| formula | symmetry | method | result |
|---|---|---|---|
| N₂Si | Pa3̄ | TASK | theoretical energy gap 6.24 eV |
| SrCa | R-3m | GGA-PBEsol | phonon-limited basal-plane resistivity at 300 K 27.31 μΩ cm; phonon-limited electrical resistivity ρc at 300 K 30.01 μΩ cm; total EPC strength λ 0.257; electron mean free path at 300 K 12.77 nm |